Computed values

Crystal  Symmetry  Theory  Result
Ba<sub>3</sub>Mg<sub>2</sub>Ag<sub>4</sub>  C2/m  DFT (r2SCAN)  bare plasma frequency ω<sub>pl</sub> 3.27 eV; Fermi velocity v<sub>F</sub> (rms) 4.14 ×10⁵ m/s; figure of merit ρ<sub>0λ</sub> 20.9 ×10⁻¹⁶ Ω m²; ω<sub>p</sub>,min 2.59 eV; maximum Drude plasma frequency 3.75 eV; ρ × λ (best axis) 17.3 ×10⁻¹⁶ Ω m²
Ca<sub>2</sub>La<sub>2</sub>Ir  P4/mmm  DFT (r2SCAN)  bare plasma frequency ω<sub>pl</sub> 2.73 eV; Fermi velocity v<sub>F</sub> (rms) 3.74 ×10⁵ m/s; figure of merit ρ<sub>0λ</sub> 26.9 ×10⁻¹⁶ Ω m²; ω<sub>p</sub>,min 2.49 eV; maximum Drude plasma frequency 2.85 eV; ρ × λ (best axis) 25.4 ×10⁻¹⁶ Ω m²
LaRuSn<sub>3</sub>  Pm-3n  DFT (r2SCAN)  bare plasma frequency ω<sub>pl</sub> 1.83 eV; Fermi velocity v<sub>F</sub> (rms) 2.31 ×10⁵ m/s; figure of merit ρ<sub>0λ</sub> 37.0 ×10⁻¹⁶ Ω m²
SrAu<sub>10</sub>Zn<sub>2</sub>  Fmmm  DFT (r2SCAN)  bare plasma frequency ω<sub>pl</sub> 5.09 eV; Fermi velocity v<sub>F</sub> (rms) 8.20 ×10⁵ m/s; figure of merit ρ<sub>0λ</sub> 16.3 ×10⁻¹⁶ Ω m²; ω<sub>p</sub>,min 4.80 eV; maximum Drude plasma frequency 5.47 eV; ρ × λ (best axis) 13.8 ×10⁻¹⁶ Ω m²
Lu5Ni19B6  P6/mmm  DFT (r2SCAN)  bare plasma frequency ω<sub>pl</sub> 3.13 eV; Fermi velocity v<sub>F</sub> (rms) 3.00 ×10⁵ m/s; figure of merit ρ<sub>0λ</sub> 16.4 ×10⁻¹⁶ Ω m²; ω<sub>p</sub>,min 2.66 eV; maximum Drude plasma frequency 3.91 eV; ρ × λ (best axis) 12.0 ×10⁻¹⁶ Ω m²
Y<sub>6</sub>PdZn<sub>5</sub>  Immm  DFT (r2SCAN)  bare plasma frequency ω<sub>pl</sub> 3.21 eV; Fermi velocity v<sub>F</sub> (rms) 3.51 ×10⁵ m/s; figure of merit ρ<sub>0λ</sub> 17.9 ×10⁻¹⁶ Ω m²; ω<sub>p</sub>,min 3.00 eV; maximum Drude plasma frequency 3.54 eV; ρ × λ (best axis) 15.3 ×10⁻¹⁶ Ω m²
La4Mg5Ge6  Cmc21  DFT (r2SCAN)  bare plasma frequency ω<sub>pl</sub> 0.78 eV; Fermi velocity v<sub>F</sub> (rms) 2.55 ×10⁵ m/s; figure of merit ρ<sub>0λ</sub> 219 ×10⁻¹⁶ Ω m²; ω<sub>p</sub>,min 0.59 eV; maximum Drude plasma frequency 1.02 eV; ρ × λ (best axis) 138 ×10⁻¹⁶ Ω m²
Ca<sub>2</sub>Mg<sub>5</sub>Pt<sub>3</sub>  Cmc2<sub>1</sub>  DFT (r2SCAN)  bare plasma frequency ω<sub>pl</sub> 3.63 eV; Fermi velocity v<sub>F</sub> (rms) 4.92 ×10⁵ m/s; figure of merit ρ<sub>0λ</sub> 19.9 ×10⁻¹⁶ Ω m²; ω<sub>p</sub>,min 3.32 eV; maximum Drude plasma frequency 3.94 eV; ρ × λ (best axis) 17.2 ×10⁻¹⁶ Ω m²